{"compound": "the reaction AlH(CH3)2I* + TiI3* → Ti(CH3)I3* + AlH(CH3)I* on Al-terminated Al3Ti(110)", "method": "RPBE//rev-vdW-DF2", "remark": "a bond is so stretched that an adsorbate may be little more than its pieces", "activation barrier from the separately adsorbed reactants [eV]": 0.86}
{"compound": "surface reaction NH3* + F* ⟶ NH2* + HF* on the Rh(211) slab", "method": "rev-vdW-DF2", "remark": "this method missed its lab check; a lower minimum lies just before the saddle", "activation barrier from the separately adsorbed reactants [eV]": 0.71}
{"compound": "surface reaction CCH2CH2CCCH2CHC* + O* ⟶ CCH2CH2CCCHCHC* + OH* on the Ru(0001) slab", "method": "RPBE//rev-vdW-DF2", "activation barrier from the separately adsorbed reactants [eV]": 1.70}
{"compound": "reaction AlH3* + ScI3* → AlH3I* + ScI2* on the Al/Sc-terminated Al3Sc(111) surface", "method": "rev-vdW-DF2", "remark": "this method missed its lab check; the barrier may be too low, as DFT didn't follow the whole path; the top lies below the separated reactants or products", "activation barrier from the separately adsorbed reactants [eV]": 1.39}
{"compound": "surface reaction CHCHCCH* + O* ⟶ CHCCHC* + OH* on the Ir(211) slab", "method": "rev-vdW-DF2", "remark": "this method missed its lab check", "activation barrier from the separately adsorbed reactants [eV]": 1.34}
{"compound": "the reaction CHCHC(O)CCHC* + O* → CCHC(O)CCHC* + OH* on Mo(110)", "method": "RPBE//rev-vdW-DF2", "activation barrier from the separately adsorbed reactants [eV]": 1.61}
{"compound": "WOF4* + SiH3* → WOF3* + SiH3F* step on the (112) surface of tetragonal WSi2 with Si termination", "method": "r2SCAN+rVV10//rev-vdW-DF2", "remark": "the same calculation in rev-vdW-DF2 missed its lab check; the path may rise further; only an estimate, as no saddle converged", "activation barrier from the separately adsorbed reactants [eV]": 0.03}
{"compound": "surface step Al(CH3)* + H* → Al* + CH4* on a NiAl(110) surface terminated by both Al and Ni", "method": "r2SCAN+rVV10//rev-vdW-DF2", "remark": "the same calculation in rev-vdW-DF2 missed its lab check", "activation barrier from the separately adsorbed reactants [eV]": 2.02}
{"compound": "MoF2* + H* → MoF* + HF* on the Si-terminated (10-11) surface of hexagonal MoSi2", "method": "RPBE//rev-vdW-DF2", "remark": "the saddle is only one stage's, and another may be higher; DFT didn't follow the whole path", "activation barrier from the separately adsorbed reactants [eV]": 0.91}
{"compound": "reaction of adsorbed SiH4 with adsorbed F to form adsorbed SiH3 and adsorbed HF on the (110) surface of CsCl-structured RuSi terminated by both Ru and Si", "method": "optB88-vdW//rev-vdW-DF2", "remark": "the same calculation in rev-vdW-DF2 missed its lab check", "activation barrier from the separately adsorbed reactants [eV]": 1.38}
{"compound": "conversion of adsorbed AlH(CH3)2Cl and adsorbed RuCl3 into adsorbed Al(CH3)2Cl and adsorbed RuHCl3 on Al-terminated RuAl(100)", "method": "rev-vdW-DF2", "remark": "this method missed its lab check; a bond is so stretched that an adsorbate may be little more than its pieces; the barrier may be far too high, as the path may not begin at the reactant's lowest pose", "activation barrier from the separately adsorbed reactants [eV]": 0.81}
{"compound": "reaction Hf(Cp)* + H* → Hf* + CpH* on Si-terminated HfSi(210) (axes b < c < a)", "method": "RPBE//rev-vdW-DF2", "remark": "only an estimate, as no saddle converged", "activation barrier from the separately adsorbed reactants [eV]": 3.03}